Calculated properties

Formula	System	Method	Remark	Result
thermal ALD of NiSi on Ni/Si-terminated NiSi(010) (axes b < a < c) from Ni(dmap)2, then SiHCl3, then H2	doses: 10 Pa for 2 s then 100 Pa for 10 s then 100 Pa for 10 s, with 5 s purges, dmap: 1-dimethylamino-2-propoxide	a mean-field microkinetic model on optB88-vdW//rev-vdW-DF2 (worse than guessing on published processes)	this model missed its lab check; growth from the precursor alone may be false; the precursor already loosens a ligand as it lands; the model has no sink for the precursor's carbon, so any that stays limits growth; saturation is unsure, as dense layers rebuild the surface; unlimited, CVD-like growth from an endless supply of gas, off the film's composition, with solid SiO2 favoured; not yet steady	net Ni growth per cycle (300 °C) 2.5 atoms/nm²; net Si growth per cycle (300 °C) 0.57 atoms/nm²
CpNiNO/N2O thermal ALD process for Ni on a Ni(111) surface	doses: 10 Pa for 2 s then 100 Pa for 10 s, with 5 s purges	a mean-field microkinetic model on rev-vdW-DF2 (worse than guessing on published processes)	this model missed its lab check; may miss an oxide, with no Hubbard U; the model has no sink for the precursor's carbon, so any that stays limits growth; no growth of Ni, with solid C favoured; that may be false, as this functional puts deposition too far uphill	net Ni growth per cycle (100 °C) 0.00 atoms/nm²; net Ni growth per cycle (200 °C) 0.00 atoms/nm²